According to DFT-r2SCAN, orthorhombic CsTlCaO3 (Cmcm) has a ρ_calc of 6.34 g cm⁻³, a signed distance to the hull of all other phases (positive above) of 7 meV/atom and an atomization energy per atom of 4.01 eV/atom.

At the DFT (LDA) level, rhombohedral Ho4BS3 (R-3m) shows a ΔE_f of -1.67 eV/atom.

As measured, In2Se3 (P61) has a band gap of 1.81 eV (γ). At the DFT-HSE06 level, γ-indium(III) selenide shows a calculated smallest direct band-gap energy E_g,dir of 1.98 eV.

At the AMSET without the carriers' screening of phonons (r2SCAN's bands fitted to HSE06's, with spin-orbit coupling) level, tetragonal AgZn2InS4 (I-4) (temperature: 600, bands: hse06, carriers: electrons, doping: 19) shows a Seebeck coefficient calculated with AMSET at 600 K and an electron concentration of 10¹⁹ cm⁻³ of -185 uV/K, an n-type PF_max at 600 K calculated with AMSET of 3.9 μW/(cm K²), a maximum n-type power factor along the best axis at 600 K (AMSET) of 4.0 μW/(cm K²), a ratio of the maximum n-type power factor along the best axis to the worst-axis power factor at the same carrier concentration (AMSET, 600 K) of 1.1 and a maximum n-type thermoelectric figure of merit at 600 K for an assumed κ_L of 0.20.

According to r2SCAN+rVV10, orthorhombic Ag2GaTe3 (Imm2) has a K_0 of 47 GPa.

According to G0W0@r2SCAN, with spin-orbit coupling where it matters, at 300 K, tetragonal ordered CdTe0.8Se0.2 (I-4) (start: r²SCAN, carriers: electrons) has a DOS mass of electrons m_de from G0W0 quasiparticle bands of 0.10 mₑ.

At the phonons alone in r2SCAN, at 300 K level, trigonal CaY2S3 (P-3m1) shows an electronic mean free path ℓ at T = 300 K from r²SCAN, with any spin–orbit coupling correction included of 5.5 nm and a phonon-limited electrical resistivity at 300 K (r2SCAN, including any spin-orbit correction) of 48.97 μΩ·cm.

According to DFT-r2SCAN, tetragonal CuMg2InS4 (I-42m) has a ρ_calc of 3.36 g cm⁻³, a signed distance to the hull of all other phases (positive above) of 28 meV/atom and an atomization energy per atom of 3.82 eV/atom.

At the r2SCAN+rVV10 level, the (010) surface of BaSi (Cmcm) shows a surface energy of 0.40 J m⁻².

According to r2SCAN+rVV10, K3SiF7 (P4/mbm) has a shear modulus G of 20 GPa and a Young's modulus of 51 GPa.

According to Boltzmann equation in the hybrid HSE06, with Ga's mass set to 50.9, rhombohedral GaAlO3 (R-3) (temperature: 300, mass of: Ga, mass: 50.9) has an average lattice thermal conductivity at 300 K from the Boltzmann transport equation (HSE06, mass of one element changed) of 17.79 W/m·K, a κ_L along the highest-κ_L direction with one element's mass modified (BTE, HSE06, 300 K) of 19.32 W/m·K, a smallest principal value of the HSE06 BTE lattice thermal conductivity tensor at 300 K with the mass of one element artificially altered of 17.03 W/m·K, a lattice thermal conductivity anisotropy ratio κ_max/κ_min at 300 K (BTE, HSE06, one element's mass changed) of 1.13, an isotopically pure κ_lat at 300 K (orientational average, phonon BTE, HSE06, mass substitution on one element) of 17.90 W/m·K and a mean relative phonon linewidth at 300 K (BTE, HSE06, one element's mass changed) of 1.21 %.

According to Boltzmann equation in r2SCAN+rVV10, triclinic CdSnGeAsP (P1) has an off-diagonal share of the lattice thermal conductivity at 300 K from r2SCAN Boltzmann transport of 2.00 % and a r2SCAN+vdW average phonon linewidth-to-frequency ratio at 300 K of 1.8 %.

At the DFT-r2SCAN level, tetragonal Th2Sb3Se (P4mm) shows a shear modulus G of 41 GPa and a Young's modulus of 106 GPa.

According to r2SCAN+rVV10, CdAl4As4Se (Cm) (temperature: 300) has a lattice thermal conductivity along [001] at 300 K obtained by solving the BTE with r2SCAN force constants of 9.68 W/m·K.

According to DFT-r2SCAN, hexagonal ordered Hf0.5Zr0.5N (P6_3/mmc) has an average volume per atom of 11.9 A^3/atom.

According to r2SCAN, from the Fermi surface, orthorhombic Sc4ON3 (Cmmm) has an average unscreened plasma frequency of 4.81 eV.

According to Boltzmann equation in r2SCAN+rVV10, ZrSnSe4 (Imm2) has an off-diagonal share of the lattice thermal conductivity at 300 K from r2SCAN Boltzmann transport of 3.16 %, a max/min LTC anisotropy at 300 K (DFT-r2SCAN + BTE) of 6.06, a lattice contribution to the thermal conductivity along the least conducting axis at 300 K, calculated by solving the BTE with the r²SCAN functional of 0.86 W/m·K, a mean relative spectral width of the phonon modes at 300 K from Boltzmann transport theory at the r²SCAN level of 3.20 % and a mean phonon thermal conductivity κ_ph at 300 K calculated using r2SCAN with van der Waals corrections of 3.1 W/m·K.

At the HSE06 with spin-orbit coupling where it matters, at 300 K level, ZrSnTe4 (Cmc21) shows an electron density-of-states effective mass (HSE06) of 0.77 mₑ.

According to r2SCAN+rVV10 with independent particles and HSE06's gap, MgHgTe2 (I-42d) has a polarization-dependent absorption edge shift of 0.01 eV, a high-frequency dielectric constant ε_∞ in the independent-particle approximation of 7.47 and an α(589 nm) of 4.99 per μm.

According to AMSET without the carriers' screening of phonons (r2SCAN's bands fitted to HSE06's, with spin-orbit coupling), monoclinic Mg5ZnO6 (C2/m) has a relative contribution of polar optical phonons to electron scattering in the pure crystal at 900 K of 99 %, a ratio of the maximum n-type power factor along the best axis to the worst-axis power factor at the same carrier concentration (AMSET, 900 K) of 1.0, a maximum n-type power factor along the best axis at 900 K (AMSET) of 2.1 μW/(cm K²), an electrical conductivity σ calculated with AMSET for 10¹⁹ cm⁻³ electron doping at 900 K of 16 S/cm and an AMSET-calculated mobility at 900 K for an electron concentration of 10¹⁹ cm⁻³ of 10 cm²/(V s).

At the G0W0@r2SCAN, with spin-orbit coupling where it matters, at 300 K level, wolframite-type scandium tantalate shows a DOS mass of electrons m_de from G0W0 quasiparticle bands of 4.86 mₑ.

According to DFT-r2SCAN, orthorhombic Mn2Pd5Cu (Cmmm) (remark: the magnetic order is undecided) has a maximum local moment m_max of 4.13 μB, a saturation magnetization of 0.00 T, a modulus of the electron spin polarization P(E_F) of 0.00 % and a ferromagnetic stabilization energy relative to the lowest competing magnetic order of -1 meV per magnetic atom.

According to DFT-r2SCAN, the (100) surface of RhBe (Pm-3m) has a surface energy of 2.43 J m⁻².

According to HSE06, with r2SCAN's spin-orbit correction, tetragonal CuHg2AlS4 (I-42m) (wavelength: 940, thickness: 600, diameter: 5, bias: 1.2, gap: HSE06, bands: hse06) has a calculated energy gap of the photodiode's absorbing layer of 1.45 eV.